Simulation summary

## tetragonal La5Cd2Sn (I4/mcm, tetragonal)
PET-OMat-S (machine-learned potential) results
remark: without LO-TO splitting
maximum zone-center phonon frequency (no LO-TO splitting): 127 cm-1

## orthorhombic SiNiGe (Pnma, orthorhombic)
r²SCAN results
ΔEf: -0.06 eV per atom

## tetragonal CoPd3 (P4/nmm, tetragonal)
DFT-LDA results
volume per atom: 13.2 Å³/atom

## tetragonal Na2Hg2AsP (P-4m2, tetragonal)
PET-OMAD-S (machine-learned potential) results
Voigt–Reuss–Hill shear modulus: 21.15 GPa
Young's modulus (Voigt–Reuss–Hill average): 54.77 GPa
C11: 72.27 GPa
C12: 32.44 GPa
C13: 28.46 GPa
C33: 76.72 GPa